formula & functional & remark & result \\
\hline
individual Mg adatom at the Pd(111) B-step with triangular microfacets & transition-state theory on PBEsol & the same calculation in r2SCAN+rVV10 missed its lab check on barriers; the program warned about an electronic state; only a scale, as the barrier is under 3 kT & rate per path of hopping on the terrace (100 °C) 2e+11 s⁻¹; rate per path of hopping on the terrace (250 °C) 4.3e+11 s⁻¹; rate per path of hopping on the terrace (400 °C) 6.6e+11 s⁻¹ \\
a single Mn adatom at an A step (with a square microfacet) of Os(0001) & transition-state theory on r²SCAN+rVV10 & this method missed its lab check on barriers & rate per path of hopping on the terrace (25 °C) 3.5e+09 s⁻¹; rate per path of hopping on the terrace (100 °C) 1.3e+10 s⁻¹; rate per path of hopping on the terrace (250 °C) 5.8e+10 s⁻¹ \\
individual Sn adatom at the Ru(0001) B-step with triangular microfacets & transition-state theory on RPBE with PBEsol's prefactor & the same calculation in r2SCAN+rVV10 missed its lab check on barriers; only a scale, as the barrier is under 3 kT & rate per path of hopping on the terrace (250 °C) 1.4e+11 s⁻¹; rate per path of hopping on the terrace (400 °C) 2.3e+11 s⁻¹ \\
a single In adatom at a B step (with a triangular microfacet) of Rh(111) & transition-state theory on PBEsol & the same calculation in r2SCAN+rVV10 missed its lab check on barriers; only a scale, as the barrier is under 3 kT & rate per path of hopping on the terrace (100 °C) 1.1e+11 s⁻¹; rate per path of hopping on the terrace (250 °C) 2.2e+11 s⁻¹; rate per path of hopping on the terrace (400 °C) 3.2e+11 s⁻¹ \\
a single Hf adatom at a close-packed step of W(110) & transition-state theory on RPBE with r²SCAN+rVV10's prefactor & the same calculation in r2SCAN+rVV10 missed its lab check on barriers & rate per path of hopping on the terrace (25 °C) 4500 s⁻¹; rate per path of hopping on the terrace (100 °C) 230000 s⁻¹; rate per path of hopping on the terrace (250 °C) 2e+07 s⁻¹; rate per path of hopping on the terrace (400 °C) 2.4e+08 s⁻¹ \\
single Al adatom at a close-packed step of Ag(100) & transition-state theory on r²SCAN+rVV10 & this method missed its lab check on barriers & rate per path of hopping on the terrace (25 °C) 150 s⁻¹; rate per path of hopping on the terrace (100 °C) 20000 s⁻¹; rate per path of hopping on the terrace (250 °C) 5.6e+06 s⁻¹; rate per path of hopping on the terrace (400 °C) 1.3e+08 s⁻¹ \\
single Mn adatom at a close-packed step of Al(100) & transition-state theory on RPBE with r²SCAN+rVV10's prefactor & the same calculation in r2SCAN+rVV10 missed its lab check on barriers; the adatom is metastable, as it's lower once it enters or rearranges the surface & rate per path of hopping on the terrace (25 °C) 0.71 s⁻¹; rate per path of hopping on the terrace (100 °C) 270 s⁻¹; rate per path of hopping on the terrace (250 °C) 230000 s⁻¹; rate per path of hopping on the terrace (400 °C) 9.8e+06 s⁻¹ \\